Simulation summary

Mn2FeSi (space group I4/mmm), neutral Mn vacancy (next to 4 Fe and 4 Mn), 32-atom cell, from the pure elements by DFT-r2SCAN (remark: doubtful: the cell may not be fully relaxed) => formation enthalpy 0.67 eV